Computed values

formula & space group & case & functional & remark & computed band gap [eV] & measured \\
\hline
Ag2CdSnS4 & I-42m & - & DFT-PBEsol & doubtful: the gap is so narrow that the bands may be crossed or inverted & 0.11 & - \\
triclinic As3P & #2 & - & HSE06+D3(BJ) & - & 0.00 & - \\
LuAlO3 & P21/m & on the lattice of ScAlO3 & DFT-r2SCAN & - & 5.07 & - \\
hexagonal CsAlSi & #194 & - & DFT-r2SCAN & - & 0.27 & - \\
δ-gallium sesquioxide & - & - & LC-ωPBE+SOC & - & 10.00 & Ga2O3 (C2/m): band gap 4.9 eV (bulk) \\
trigonal copper indium disulfide & #156 & - & SOGGA & - & 0.20 & CuInS2 (chalcopyrite, I-42d): band gap 1.53 eV \\
orthorhombic Zn3HgSSe2Te & #25 & - & DFT-HSE06 & - & 1.35 & - \\
monoclinic bismuth orthoniobate & #8 & - & DFT-r2SCAN & - & 3.05 & BiNbO4 (phase not stated): band gap 2.6 eV \\
Si6MoWCo4 & I4/mmm & - & DFT-HSE06 & - & 0.00 & - \\
monoclinic Hg3AsClI2 & #6 & - & r²SCAN+SOC & - & 0.65 & - \\
V2PtSi2 & Immm & on the lattice of V2NiSi2 & DFT-HSE06 & - & 0.00 & - \\
monoclinic Sc4PdPt3Zn2 & #8 & - & HISS & - & 0.00 & - \\
tetragonal Rh2CuSi & #123 & - & DFT-HSE06 & - & 0.00 & - \\
rhombohedral NaYSSe & #160 & - & evGW0@PBEsol & - & 3.44 & - \\
α-plumbous oxide & #129 & uniaxially strained by +1.6% along [100], zero transverse strain & TM & - & 1.30 & unstrained PbO (α, P4/nmm): band gap 1.96 eV (direct) \\
tetragonal Ti2Ni & #139 & - & MS-B86bl & - & 0.00 & - \\